Computed values

KNp2Te6 (Immm) by DFT-HSE06 → density of states within about 0.2 eV of the Fermi energy 0.315 states/eV per atom
Pt3Se4 (C2/m) by MACE-MPA-0 (machine-learned potential) → cell volume per atom 21.1 A^3/atom
C20H10N2 (P-1) by TASK → orientationally averaged effective hole mass (harmonic average) 3.068 mₑ
NiGe2 (Cmce), +2% (010) biaxial strain, out-of-plane dimension fixed by DFT-r2SCAN (remark: doubtful) → strain energy 9.804 meV/atom